Calculated properties

| formula | symmetry | system | method | remark | result |
|---|---|---|---|---|---|
| BaCaCdPAs(110) surface | No. 36 | thickness t = 12.7 Å | vdW-DF | doubtful: it includes the strain energy of another functional's geometry | γ_surf 0.9 J/m² |
| PdCuBr6 | No. 12 | free-standing 2D crystal, 1 monolayer | HSE06+D3(BJ) | - | net magnetic moment μ 0.1 μB per atom |
| AgZn2AlSe4 | No. 121 | bromine at the selenium position, 1 of 16 replaced | HSE06 hybrid DFT | - | theoretical widest band gap in the vicinity of the Fermi level 2.067 eV; theoretical energy gap between occupied and unoccupied states 0.000 eV |
| MnFe7(100) surface | No. 65 | thickness t = 5.6 Å | HSE12s | doubtful: it includes the strain energy of another functional's geometry | γ_surf 0.9 J/m² |
| Ag2AlTe3(010) surface | No. 9 | thickness t = 19.9 Å | DFT (PBEsol) | - | γ_surf 0.4 J/m² |
| TaPd2Cu(110) surface | No. 123 | thickness t = 8.0 Å | r2SCAN+SOC | doubtful | density of states within about 0.2 eV of the Fermi energy 0.727 states/eV per atom |
| ordered CdPbP1.5Sb0.5 | No. 5 | - | PET-MAD-S 1.6 (machine-learned potential) | - | E_f 0.0 eV atom⁻¹ |
| Ti3WRu4 | R-3m | (11-20) surface, 8.6 Å film | r2SCAN meta-GGA | - | γ_surf 2.4 J/m² |
| PtB | No. 166 | palladium at the platinum position, 1 of 14 replaced | HSEsol | - | density of states within about 0.4 eV of the Fermi energy 0.141 states/eV per atom |
| LaYCN2O2 | No. 156 | neutral oxygen monovacancy (next to 1 La and 3 Y), 28-atom cell, chemical potentials of the pure elements | SevenNet-l3i5 (machine-learned potential) | - | ΔEf 5.8 eV |
| Fe3Ge | Fm-3m | Sn substituting for Ge, 1 in 8 | r2SCAN meta-GGA | - | density of states within about 0.4 eV of the Fermi energy 0.787 states/eV per atom; spin polarisation near the Fermi level -52.19 %; total spin magnetic moment of the cell 58.03 μ_B; max. atomic spin moment ms 2.743 μ_B |
| Y6Sn3N2 | No. 139 | - | SevenNet-0 (machine-learned potential) | - | mean atomic volume 25 Å^3/atom |